Calculated properties

Within r2SCAN+rVV10, wurtzite AlN with Ca on 12.5% of the cation sites and Si on 12.5% of the cation sites (stress-free, one quasi-random Al36Ca6Si6N48 cell) is found to have a mean in-plane Born effective charge of N (plane normal to c) of -2.59 e and a mean c-axis Born effective charge of N of -2.69 e.
One P atom captured by the Ni monovacancy in nickel monoaluminide (NiAl) [Pm-3m] was studied in r²SCAN (remark: not checked against measurements), where its log10 of the vacancy concentration per host atom required to trap 50% of the P at 100 °C equals -42.4, its log10 of the vacancy concentration per host atom required to trap 50% of the P at 400 °C equals -23.3 and its log10 of the vacancy concentration per host atom required to trap 50% of the P at 800 °C equals -14.5.
Within scalar-relativistic PBE0, a free pair of neutral nitrogen and lanthanum atoms (state: lowest found, energy reference: free atoms) (remark: not checked against measurements) is found to have an interatomic potential energy U(r) at r = 0.2 Å of 7221.6 eV, an interatomic potential energy U(r) at r = 0.25 Å of 4439.8 eV, an interatomic potential energy U(r) at r = 0.3 Å of 2925.1 eV, an interatomic potential energy U(r) at r = 0.35 Å of 2034.2 eV, an interatomic potential energy U(r) at r = 0.4 Å of 1455.8 eV and an interatomic potential energy U(r) at r = 0.45 Å of 1055.3 eV.
the complexation equilibrium [Zn(H2O)6]²⁺ + C7H5N2⁻ ⇌ [Zn(C7H6N2)(OH)(H2O)2]⁺ + 3 H2O in water (ligand, in any protonation state: benzimidazole) was studied in r2SCAN-D4/SMD//B3LYP-D4 with no outer waters (remark: the same calculation in ωB97M-V/SMD missed its lab check; the method's mean absolute error on like measurements is 8.8 log units), where its log K for binding at 25 °C equals 10.6.
Within LDA, t-phase HfO2 (space group P42/nmc) with 6.25 cation% Ce (epitaxially strained to the (111) plane of the polar phase at +1% biaxial strain, in its own lowest-energy orientation, single Hf30Ce2O64 SQS) (remark: the same calculation in r2SCAN+rVV10 missed its lab check; the tetragonal cell is distorted, and is tetragonal only on average) is found to have a film energy relative to the polar orthorhombic phase (Pca2_1) film of 51.7 meV per formula unit.
the gas-phase reaction Al(iPr-amd)(C2H5)2 → AlH(iPr-amd)(C2H5) + C2H4 (iPr-amd: N,N'-diisopropylacetamidinate) was studied in PBE0-D3(BJ), where its magnitude of the imaginary vibrational wavenumber at the saddle point equals 648 cm-1, its breaking C-H bond distance at the TS equals 1.622 Å, its breaking Al-C bond distance at the TS equals 2.25 Å and its transition-state Al–H distance for the bond being formed equals 1.681 Å.
Within r2SCAN+rVV10, wz-AlN with a cation-site B concentration of 8.33% ((0001) growth plane, 0% biaxial strain, one quasi-random Al44B4N48 simulation cell, free of domain walls) is found to have an e33^clamped-ion of -0.45 C m⁻², an e33^int of 1.84 C m⁻² and a clamped-ion elastic modulus C33 of 494 GPa.
Within rev-vdW-DF2, SiH3SiH2 on Si-terminated CoSi2(111) with 5.4 preadsorbed SiCl per nm² (lateral cell area: 1.12 nm²) (remark: this method missed its lab check on clean surfaces) is found to have a formation energy relative to SiH4(g) and H2(g) of -0.85 eV.
Within r2SCAN with semicore states, an In atom (bonded to 6 O at 2.06 to 2.27 Å) in amorphous InZnO_x (In/Zn = 1/5) (defect-free, melt-quenched sample 1) (remark: such values missed their lab check, which had only other elements; a learned potential made the glass) is found to have a quadrupole coupling constant C_Q of ¹¹⁵In of -193 MHz.
Rh_2 supported on α-cristobalite SiO2(101) with Si-CH3 groups at a coverage of 4.9 nm⁻² (lowest-energy non-flat-lying structure) was studied in r2SCAN+rVV10, where its shortest Rh-Rh distance in the cluster equals 2.24 Å, its shortest adsorbate–O(surface) distance equals 2.52 Å, its qB(cluster) equals 0.04 e, its net spin magnetisation of the cluster by Hirshfeld partitioning equals 3.9 Bohr magnetons and its adhesion energy relative to the free cluster frozen in its supported geometry (positive = bound) equals 0.91 eV.
Interstitial Cl in alpha-tin monoxide [P4/nmm] (μi = μi(pure element) for every species) was studied in r2SCAN+rVV10 with HSE06 band edges (remark: an unsure finite-size correction; a lower state may be missing; not converged with the cell's size; not checked against measurements), where its formation energy (EF = Eg/2) equals 0.16 eV and its thermodynamically stable charge state at EF = E_VBM + Eg/2 equals 1 e.
the aqueous-phase association [Sb(OH)3] + NH3 ⇌ [Sb(NH3)(OH)3] was studied in ωB97M-V/C-PCM//B3LYP-D4 with no outer waters (remark: not checked against measurements, and ωB97M-V/SMD's mean absolute error on binding constants is 8.1 log units), where its logarithm of the equilibrium constant (log_10 K) at 25 °C equals -0.8.